ωB97M-V/SMD//B3LYP-D4 predicts that the intermediate in the aqueous cleavage of the Si-O bond of Si(OH)3-OSi(OH)3 (a cluster model of SiO2) by H3PO4 (no further explicit waters, etchant at 1 mol/L, associative path; at this point: adduct) has a Si-O WBO (bond to leaving group) of 0.28, an IAO-derived charge of the silicon center of 1.91 e and a partial charge on the leaving oxygen from intrinsic atomic orbital analysis of -0.83 e. ωB97M-V/SMD//B3LYP-D4 gives the first intermediate in the aqueous cleavage of the Si-O bond of Si(OH)3-OH by HF (6 further explicit waters, etchant at 1 mol/L, associative path; at this point: adduct) a Si-O WBO (bond to leaving group) of 0.68, an IAO-derived charge of the silicon center of 1.91 e, a partial charge on the leaving oxygen from intrinsic atomic orbital analysis of -0.88 e and a new-bond Si–F Wiberg index of 0.43. ωB97M-V/SMD//B3LYP-D4 gives the first transition state in the aqueous cleavage of the Si-O bond of Si(CH3)(OH)2-OSiH3 (a cluster model of a low-k organosilicate) by water (helped by acetic acid) (3 further explicit waters, etchant at 1 mol/L, associative path; at this point: Si-O forms) a Si-O WBO (bond to leaving group) of 0.59, an IAO-derived charge of the silicon center of 1.79 e, a partial charge on the leaving oxygen from intrinsic atomic orbital analysis of -1.00 e and a WBI of the forming Si–O bond of 0.20. ωB97M-V/SMD//B3LYP-D4 predicts that the second intermediate state on the reaction path for Si–O bond rupture by H3PO4 in water-solvated Si(OH)F2-OSiH3 (cluster model for SiO2) (4 further explicit waters, etchant at 1 mol/L, associative path; at this point: adduct) has a Si-O WBO (bond to leaving group) of 0.42, an IAO-derived charge of the silicon center of 1.98 e and a partial charge on the leaving oxygen from intrinsic atomic orbital analysis of -0.85 e.